DFT results

[rev-vdW-DF2//r2SCAN+rVV10] Ru(EtCp)2 adsorbed on bare GaN(10-10), coverage 0.55 × 10¹⁴ cm⁻², molecular state (remark: not checked against measurements; partly dissociated, with a bond stretched by over 18%): adsorption energy (negative if bound) = -1.84 eV
[r2SCAN+rVV10] hexafluorobutadiene adsorbed on bare TiN(111), ending in Ti, coverage 1.08 × 10¹⁴ cm⁻², molecular state (remark: this method missed its lab check; the slab's magnetism is unchecked; the slab's magnetism is probably much exaggerated; at best metastable, as a reacted form is lower in r2SCAN+rVV10): adsorption energy (negative if bound) = -0.58 eV
[vdW-DF2] N2 on unpassivated, bare Pt(111), coverage 0.94 × 10¹⁴ cm⁻², molecular state (remark: the same calculation in r2SCAN+rVV10 missed its lab check): adsorption energy (negative if bound) = -0.05 eV
[RPBE//rev-vdW-DF2] atomic F adsorbed on Ru/Si-terminated CsCl-type RuSi(110) precovered with 10.3 F per nm², supercell area of 0.97 nm² (remark: the same calculation in rev-vdW-DF2 missed its lab check on clean surfaces; the surface itself rearranges; the layer rearranges into a lower form than its reference; an adsorbed state may be short-lived; the search may have missed a lower arrangement of the layer; may include a further rebuilding of the surface; the layer is metastable): adsorption energy (negative if bound) = -3.72 eV, change in adsorption energy from the clean surface (positive if weaker) = 0.59 eV
[optB88-vdW//rev-vdW-DF2] N2H4(ads) on Rh(211) at a preadsorbed hfac coverage of 1.7 nm⁻², 1.78 nm² cell, hfac: hexafluoroacetylacetonate (remark: the same calculation in rev-vdW-DF2 missed its lab check on clean surfaces; the layer rearranges into a higher form than its reference, and a lower one may exist; the layer has a lower arrangement that the search missed; the search may have missed a lower arrangement of the layer): adsorption energy (negative if bound) = -2.41 eV
[RPBE//rev-vdW-DF2] HF on Si-terminated tetragonal WSi2(112) in the presence of preadsorbed fluorine (14.5 × 10¹⁴ atoms/cm²), supercell area of 1.24 nm² (remark: the same calculation in rev-vdW-DF2 missed its lab check on clean surfaces; the surface itself rearranges; the layer rearranges into a lower form than its reference; the layer has a lower arrangement that the search missed; may include a further rebuilding of the surface): adsorption energy (negative if bound) = -0.05 eV, change in adsorption energy from the clean surface (positive if weaker) = 0.03 eV
[RPBE//rev-vdW-DF2] SiH3Cl on the Sc/Si-terminated ScSi(010) surface (c < a < b setting) (remark: the same calculation in rev-vdW-DF2 missed its lab check; some starts fell apart, so it may be short-lived): adsorption energy (negative if bound) = -0.63 eV, formation energy (against SiH4(g), HCl(g) and H2(g)) = -1.32 eV
[optB88-vdW//rev-vdW-DF2] SiH3CH3 adsorbate on the Si termination of NiSi2(111) with an existing CH2CHCH2 adlayer (5.2 CH2CHCH2 nm⁻²), supercell area of 1.15 nm² (remark: the same calculation in rev-vdW-DF2 missed its lab check on clean surfaces; the surface itself rearranges; the layer has a lower arrangement that the search missed; the search may have missed a lower arrangement of the layer): adsorption energy (negative if bound) = -0.42 eV, change in adsorption energy from the clean surface (positive if weaker) = -0.07 eV